Simulation summary

CuZn2ScO4 (copper zinc scandium oxide) (space group P-3m1) was studied in DD-r2SCANH with spin-orbit coupling, where its excess of the least direct gap over the band gap by DD-r2SCANH equals 0.74 eV.

Within DD-r2SCANH with spin-orbit coupling, SrCa2GeS4 (space group Pm) is found to have an excess of the least direct gap over the band gap by DD-r2SCANH of 0.00 eV.

Within DD-r2SCANH with spin-orbit coupling, Tl2WO4 (thallium tungsten oxide) (space group P-3m1) is found to have an excess of the least direct gap over the band gap by DD-r2SCANH of 0.22 eV.

Within DD-r2SCANH with spin-orbit coupling, sulvanite-type Cu3TaS4 is found to have an excess of the least direct gap over the band gap by DD-r2SCANH of 0.53 eV.

Ti2Co2GeTe (space group I-42d) was studied in DD-r2SCANH with spin-orbit coupling, where its excess of the least direct gap over the band gap by DD-r2SCANH equals 0.00 eV.

Ag2Al2Te3S (space group C2) was studied in DD-r2SCANH with spin-orbit coupling, where its excess of the least direct gap over the band gap by DD-r2SCANH equals 0.00 eV.

Within DD-r2SCANH with spin-orbit coupling, GeS (space group Pm) is found to have an excess of the least direct gap over the band gap by DD-r2SCANH of 0.20 eV.

ordered Ge0.75Si0.25O2 (space group P21/c) was studied in DD-r2SCANH with spin-orbit coupling, where its excess of the least direct gap over the band gap by DD-r2SCANH equals 0.00 eV.

Within DD-r2SCANH with spin-orbit coupling, α′-P4Se3 is found to have an excess of the least direct gap over the band gap by DD-r2SCANH of 0.00 eV.

Within DD-r2SCANH with spin-orbit coupling, β-SrUO4 is found to have an excess of the least direct gap over the band gap by DD-r2SCANH of 0.00 eV.

Within DD-r2SCANH with spin-orbit coupling, CsCuWTe4 (cesium copper tungsten telluride) (space group I-4) is found to have an excess of the least direct gap over the band gap by DD-r2SCANH of 0.35 eV.

Within DD-r2SCANH with spin-orbit coupling, GeSiSe3 (space group P21/c) is found to have an excess of the least direct gap over the band gap by DD-r2SCANH of 0.06 eV.